When zinc-blende ZnSe in F-43m, cubic is calculated with r2SCAN+D3(BJ), the relative permittivity ε_r (electronic contribution, averaged over directions) is 6.394, the n_∞ (orientational average) is 2.529 and the birefringence (n_e − n_o) is 0.000. When it is measured, the electronic permittivity is 5.9 (cubic) and the refractive index is 2.6 (cubic, single crystal, at 633 nm).
When In5AlSb4As2 in P3m1 is calculated with DFT (r2SCAN), the crystallographic density D_x is 5.359 g cm⁻³, the mean nearest-neighbour distance is 2.718 Å, the a is 4.471 Å, the length of lattice vector c is 22.16 Å and the average distance from the Sb site to its 4 nearest neighbors is 2.790 Å.